Calculated properties

crystal; space group; functional; remark; result
ZnHg3Mg4Li8P8; P-4; r²SCAN; -; "shear modulus 43 GPa; Young's modulus 103 GPa"
In2S3; P3112; r²SCAN; -; net magnetic moment 0.00 μB per atom
In3YNd2O9; P63cm; HSE; 4f levels left out; computed band gap 3.59 eV
(01-12)-oriented AlYF6 surface; R-3; r²SCAN; -; ionization potential 8.92 eV